{"formula": "hydroxylated α-cristobalite SiO2(101) (single silanols, 4.9 OH/nm²)", "case": "band of the Si-O stretch of OH bonded to Al and Si (one mode per cell) at the reacting site after the step O-SiMe3* + Al2Me6 → O-Al2Me5* + SiMe4 (earlier: SiMe3(NMe2) binds at O-H and loses NMe2 as HNMe2), 1.6 nm² surface cell", "xc": "DFT-PBEsol", "remark": "not checked against measurements; the product may have lower forms", "infrared intensity (per cell, field normal to the surface) [km/mol]": 8.2}
{"formula": "second intermediate in the aqueous cleavage of the Si-C bond of SiF3-CH2NH2 (a cluster model of a low-k film, as made or after a plasma) by F⁻", "case": "3 further explicit waters, etchant at 1 mol/L, associative path; at this point: adduct", "xc": "B3LYP-D4/C-PCM", "Si-C distance (bond to the leaving group) [Å]": 1.952, "Si-O distance (new bond) [Å]": 1.783, "angle between the new bond and the bond to the leaving group [degrees]": 91}
{"formula": "O vacancy with added 2 H near the interface of SiO2 on the polar faces of 4H-SiC", "case": "depth 3.1 Å in a-SiO2 from interface 1, on Si-face 4H-SiC (0001)", "xc": "hybrid DFT (HSE06)", "remark": "one site in one model; its depth differs with its charge; this method missed its lab check", "transition level above valence band of 4H-SiC (+2/0) [eV]": 0.76}
{"formula": "clean Cu(110) surface", "case": "C atom (in C2H6Al; bonded to 3 H and Al, and to Cu of the surface) of the adsorbed product of the step AlMe3 → AlMe2* + Me*, surface coverage 0.93 nm⁻²", "xc": "RPBE ΔSCF on r²SCAN+rVV10 geometries", "remark": "not checked against measurements; the product may have lower forms", "core-level C 1s binding-energy shift (relative to C bonded to 3 H and Al in gaseous AlMe3, after adding the adsorbate-free surface's work function) [eV]": -1.44}
{"formula": "amorphous In-Ga-Zn oxide (In:Ga:Zn = 1:1:2)", "case": "metal with a share of the trapped electrons at an O vacancy holding one H (charge -1; with two electrons trapped on metals)", "xc": "DFT (r2SCAN)", "remark": "such values missed their lab check, which had only other elements; a learned potential made the glass; some sites may ionize in a larger cell; some sites include a lasting rearrangement of the glass; most sites are probably less stable than at charge +1", "size of the quadrupole coupling C_Q of ¹¹⁵In (mean over 23 sites where that is In) [MHz]": 296, "size of the quadrupole coupling C_Q of ¹¹⁵In (lowest of 23 sites where that is In) [MHz]": 135, "size of the quadrupole coupling C_Q of ¹¹⁵In (highest of 23 sites where that is In) [MHz]": 459, "scatter (1σ) of the size of the quadrupole coupling C_Q of ¹¹⁵In (over 23 sites where that is In) [MHz]": 97, "size of the quadrupole coupling C_Q of ¹¹⁵In (mean over the 7 sites where it's bonded to 3 O) [MHz]": 364, "size of the quadrupole coupling C_Q of ¹¹⁵In (mean over the 12 sites where it's bonded to 4 O) [MHz]": 295}
{"formula": "4H-silicon carbide", "sg": "P6_3mc", "case": "(Ga_Si + Cl_C) complex, 4H polytype, charge -1, C1 but nearly Cs symmetry, atom: the defect's Cl, with 3 Si and 1 Ga as neighbours", "xc": "HSE06 at r²SCAN's lattice", "single-atom (Einstein) wavenumber (stiffest axis, with all other atoms held) [cm-1]": 324}
{"formula": "reaction Ru(cymene)(tmm)* + O* → Ru(cyclo[C(CH(CH3)2)CHCHC(CH2)CHCH])(tmm)* + OH* on Ru(0001) precovered with 7.5 O per nm²", "case": "1.59 nm² cell, cymene: p-cymene, tmm: trimethylenemethane", "xc": "harmonic transition-state theory on rev-vdW-DF2", "remark": "this method missed its lab check on clean surfaces' barriers; may be too fast, as any rise to the separated fragments isn't counted", "log10 of the forward rate constant in s⁻¹ (200 °C, per site at unit coverages)": -3.1, "log10 of the forward rate constant in s⁻¹ (300 °C, per site at unit coverages)": -0.5, "log10 of the forward rate constant in s⁻¹ (400 °C, per site at unit coverages)": 1.3}
{"formula": "two H sitting in one O vacancy of amorphous In-Ga oxide having In:Ga = 1:2", "case": "mean value over the sites", "xc": "hybrid DFT (HSE06)", "remark": "a learned potential made the glass; not checked against measurements; only 4 of 8 sites gave a value; a larger cell would probably lower r2SCAN's barrier at some sites", "lowest single-hop barrier (charge 0, from two H on metals to one H on metal and a hydroxyl) [eV]": 1.01, "lowest single-hop barrier (charge 0, from two H on metals to H2) [eV]": 1.65}